r2SCAN+rVV10 run on lanthanum selenide La4Se3 (R-3m) finished: net magnetic moment μ = 0.00 μB per atom
DD-RSH-CAM run on SrS3 (P-421m), F on S's site, site 4e at 0.18 0.68 0.47 finished: (0/1+) donor level above the valence band = 0.71 eV, (0/1+) donor level below the conduction band = 2.34 eV, (1−/0) acceptor level above the valence band = 1.19 eV, (1−/0) acceptor level below the conduction band = 1.86 eV
r²SCAN run on calcium nickel oxide Ca3Ni2O7 (Cmc21), (100) face, top layer O, then Ca finished: E_vac − EF = 4.07 eV
r²SCAN run on bixbyite yttrium(III) oxide(110) surface, top layer YO2, then O, 2 Y, O, YO2 and YO3, from the bulk band edges finished: electron affinity χ = 0.64 eV; vs experiment: Y2O3 (Ia-3): electron affinity 1.84 eV
r²SCAN run on V-Mo-Fe compound V2MoFe (Fm-3m), (111) face, top layer half a plane of Fe, then V finished: site-projected magnetic moment of the outermost Fe atoms = 2.83 Bohr magnetons, site-projected magnetic moment of the outermost V atoms = 1.67 Bohr magnetons, site-projected magnetic moment of the outermost Mo atoms = 0.64 Bohr magnetons
r2SCAN+rVV10 run on HgC4N3H5Cl2(001) surface (P21/m), top layer H, then C and 2 H finished: outward displacement of the outermost H atoms relative to the slab centre = 0.03 Å
r²SCAN run on Ba3 N4 O9 Si6 (P3), neutral Ba vacancy (V_Ba), site 1c at 2/3 1/3 0.19, Ba-rich finished: formation energy before relaxation = 11.19 eV
r2SCAN+rVV10 run on Sr-Ir-Al compound Sr2IrAl (R3m) finished: enthalpy of formation = -0.45 eV per atom